{"compound": "NbW5Mo4", "space_group": "P4/mmm", "system": "(110) surface, 8.9 Å film", "method": "HSE06", "remark": "doubtful: it includes the strain energy of another functional's geometry", "surface energy γ [J m⁻²]": 3.46}
{"compound": "PtCu3", "space_group": "P63/mmc, hexagonal", "system": "(0001) face, 8.4 Å film", "method": "r2SCAN", "calculated VBM–CBM gap [eV]": 0.00, "measured": "bulk PtCu3 (disordered fcc (A1), Fm-3m): band gap 0 eV (metallic, no gap)"}
{"compound": "Mn2As2Se5S3", "space_group": "P1, triclinic", "method": "r²SCAN+rVV10", "average volume per atom [Å³/atom]": 21.2}
{"compound": "Ti5CN4", "space_group": "I4/mmm", "system": "(110) surface, 8.4 Å film", "method": "HSE06", "workfunction [eV]": 2.82}
{"compound": "Ta2SnO6", "space_group": "C2/m, monoclinic", "system": "(010) face, 5.8 Å film", "method": "mBEEF", "IP [eV]": 6.28}
{"compound": "Ti2RhPtCu2Al2", "space_group": "P-4m2, tetragonal", "method": "r²SCAN+SOC", "near-Fermi-level density of states (DOS, window half-width ≈ 0.4 eV) [states/eV per atom]": 0.519}
{"compound": "HfTaSe", "space_group": "P4/nmm, tetragonal", "system": "neutral Se_{i} defect, 24-atom cell, from the pure elements", "method": "HSE06+D3(BJ)", "remark": "doubtful: it includes the strain energy of another functional's geometry", "formation enthalpy [eV]": 1.41}
{"compound": "AgCuAl3", "space_group": "I4mm, tetragonal", "method": "r²SCAN+D4", "average volume per atom [Å³/atom]": 14.9}
{"compound": "In2AlGa5As6Sb2", "space_group": "P3m1, trigonal", "system": "far pair", "method": "SevenNet-l3i5 (machine-learned potential)", "pair interaction energy (negative = attractive) [eV]": -0.217}
{"compound": "Ta3MoW2Al2", "space_group": "I4mm, tetragonal", "method": "MACE-MPA-0 (machine-learned potential)", "formation enthalpy [eV/atom]": -0.11}
{"compound": "SrCaU2O8", "space_group": "P2/m, monoclinic", "system": "neutral V_{O} defect (site 2 of 4), 24-atom cell", "method": "B3PW91", "remark": "doubtful", "calculated maximum gap around the Fermi energy [eV]": 1.423, "calculated energy gap between occupied and unoccupied states [eV]": 1.423}
{"compound": "PbSn4S5", "space_group": "I4, tetragonal", "system": "(100) face, 13.7 Å film", "method": "AM05", "remark": "doubtful: it includes the strain energy of another functional's geometry", "surface energy γ [J m⁻²]": 0.31}
{"compound": "Cs2PbF6", "space_group": "P-3m1, trigonal", "system": "(10-10) face, 11.1 Å film", "method": "r²SCAN+SOC", "surface energy γ [J m⁻²]": 0.19}
{"compound": "CrIr2", "space_group": "P-62m, hexagonal", "system": "neutral V_{Ir} defect (13-fold site), 27-atom cell, Cr-rich", "method": "PBEsol", "formation enthalpy [eV]": 2.62}
{"compound": "La2Au3AgSi4", "space_group": "P-4m2, tetragonal", "system": "Pd_{Au} defect (5-fold site), 1 in 12", "method": "HSEsol", "near-Fermi-level density of states (DOS, window half-width ≈ 0.4 eV) [states/eV per atom]": 0.271}
{"compound": "HfTi2SiC4", "space_group": "P3m1, trigonal", "system": "(11-20) face, 8.4 Å film", "method": "HSE06", "nearest-neighbor distance averaged over all atoms [Å]": 1.941, "slab thickness between the outermost nuclei [Å]": 7.053, "separation of the closest pair of atoms [Å]": 1.784}